Mg3ZnO4 [P4/mmm] was studied in PW91 (remark: doubtful: it includes the strain energy of another functional's geometry), where its energy relative to the Cmmm structure equals 1.17 meV/atom.
RhCo3 [P-6m2] was studied in revPBE (remark: doubtful: it includes the strain energy of another functional's geometry), where its energy relative to the Cmmm structure equals -8.72 meV/atom.
PbSrZr2O6 [P4/mmm] was studied in MACE-MPA-0 (machine-learned potential), where its energy relative to the Cmmm structure equals 38.87 meV/atom.
TiFeH2 [Cmmm] (started as P2/m) was studied in r2SCAN (remark: not the ground state; doubtful: it includes the strain energy of another functional's geometry), where its energy relative to the Cmmm structure equals 0.26 meV/atom.
Within r2SCAN, TiMo [R-3m] (remark: doubtful: it includes the strain energy of another functional's geometry) is found to have an energy relative to the Cmmm structure of 282.2 meV/atom.
B2 CoFe [Pm-3m] was studied in r²SCAN+rVV10 (remark: doubtful: it includes the strain energy of another functional's geometry), where its energy relative to the Cmmm structure equals -160.2 meV/atom.
Within MEAM (force field), PtCu [Pm-3m] is found to have an energy relative to the Cmmm structure of 33.61 meV/atom.
WMn [Pm-3m] was studied in r2SCAN (remark: not the ground state; doubtful: it includes the strain energy of another functional's geometry), where its energy relative to the Cmmm structure equals 50.12 meV/atom.
AuIn [R-3m] was studied in PBE (remark: doubtful: it includes the strain energy of another functional's geometry), where its energy relative to the Cmmm structure equals -41.74 meV/atom.
Within PBEsol, B2 WMo [Pm-3m] (remark: doubtful) is found to have an energy relative to the Cmmm structure of -12.97 meV/atom.
CoAg [R-3m] was studied in PET-OMat-S (machine-learned potential), where its energy relative to the Cmmm structure equals -41.35 meV/atom.
V2S5 [Pmmn] was studied in PET-OMat-S (machine-learned potential), where its energy relative to the Cmmm structure equals -125.5 meV/atom.